{"compound": "ordered AlTlS0.5Se1.5", "space_group": "No. 156", "system": "(0001) biaxial strain, ε = -3%", "method": "r2SCAN", "ΔE vs. the undeformed cell [meV atom⁻¹]": 17.23, "mean in-plane stress σ∥ (positive = tensile) [GPa]": -4.204}